Computed values

crystal, case, method, remark, result
otherwise H-covered Ge(001)-2×1, "reaction SiH3Cl(g) → SiH3* + Cl* (dissociative adsorption) at the two atoms of one dimer (bare Ge and bare Ge), 2.56 nm² cell", r2SCAN+rVV10, -, new Si-Ge bond length in the product 2.38 angstrom; new Cl-Ge bond length in the product 2.20 angstrom
Cl-terminated Si(001)-(2×1) except at the reaction site, "reaction SiHCl(g) → SiHCl* (addition to dangling bonds; the Si atom bridges the two sites) at the two atoms of one dimer (bare Ge and bare Ge), 2.36 nm² surface cell", r2SCAN+rVV10, -, shorter of the two new Si-Ge bond distances in the product 2.34 angstrom; r(Si-Ge) of the longer of the two newly formed bonds in the final state 2.35 angstrom
clean Ge0.875Sn0.125(001)-(2×1) strained to Ge (−1.9%), "reaction Si2H6(g) → Si2H5* + H* (dissociative adsorption) at the two atoms of one dimer (bare Ge and bare Ge), 2.56 nm² surface cell", r2SCAN+rVV10, one random arrangement of the alloy, new Si-Ge bond length in the product 2.39 angstrom; new H-Ge bond length in the product 1.54 angstrom